N on O's site next to N on O's site in monoclinic ZrO2 [P21/c] (charge +1, spin 1/2, on the O site with 3 Zr at a mean 2.09 Å and the O site with 3 Zr at a mean 2.09 Å, about C1 symmetry, nucleus: Zr with 6 O at 2.04 to 2.30 Å and 1 N at 2.22 Å, 3.07 Å from the atom with the most spin) was studied in HSE06 (remark: the isotropic part is numerically unsure by about 3 MHz; the isotropic part lacks core polarization), where its isotropic ⁹¹Zr hyperfine coupling a equals -56.1 MHz.